Computed values

r²SCAN predicts that B at a vacancy trap on the Ni sublattice of orthorhombic dinickel silicide (Pnma) (most stable of the nonequivalent Ni vacancy sites, B neighboring 8 Ni, one Si displaced from its regular site to a lattice site of Ni) (remark: not checked against measurements; includes the vacancy's move to another kind of site) has an interstitial B–vacancy binding energy without zero-point correction (positive = attractive) of 0.74 eV and an interstitial B–vacancy binding energy including zero-point energy (positive = attractive) of 0.78 eV.